Within transition-state theory on r²SCAN+rVV10, the reaction O-H* + InCp → O-In* + CpH (InCp = (cyclopentadienyl)indium) at a full inhibitor layer of (dimethylamino)trimethylsilane (bound by SiMe3(NMe2) + H* → SiC3H9* + C2H7N; 2.8 per nm²), less one molecule per cell, on OH-terminated amorphous SiO₂ (4.1 OH nm⁻²) (1.45 nm² cell, gas at 10 Pa) (remark: not checked against measurements; one patch of a glass that a learned potential made; the slab has a lower form; with estimated vibrations) is found to have an activation energy of the reaction from the adsorbed state, from the local Arrhenius slope at 250 °C of 0.77 eV, a log10 of the first-order pre-exponential factor for reaction of the adsorbed species in s⁻¹ at 250 °C of 12.8, a log10 k_fwd (k_fwd in s⁻¹, adsorbed reactant) at 250 °C of 5.4, a log10 of the reverse rate constant in s⁻¹ at 250 °C of 7.4, an Arrhenius-form activation energy for release of the gaseous product from the surface at 250 °C of 0.39 eV and a log10 of the attempt frequency for desorption of the volatile product in s⁻¹ at 250 °C of 15.8.